Simulation summary

- a-InGaZnO$_4$ cooled at a rate of 270 × 10¹² K/s, O atom (bonded to 1 In and 3 Zn; 3.61 Å from the defect) at interstitial H (charge -1; as a hydroxyl; nearest metals In at 2.5 Å, In at 2.5 Å, In at 2.8 Å, Zn at 2.8 Å and In at 3.0 Å): DFT-r2SCAN (remark: not checked against measurements; a learned potential made the glass; metals trap two of the electrons, and in HSE06 such forms are almost never as stable as charge +1; without the cell's charged background, about 0.2 eV higher per unit of positive charge; with the core hole its sign may differ) initial-state ΔBE(O 1s) vs. the O mean in the defect-free film 0.30 eV, initial-state contribution to the O 1s binding energy shift, referenced to the same atom with no defect present -0.02 eV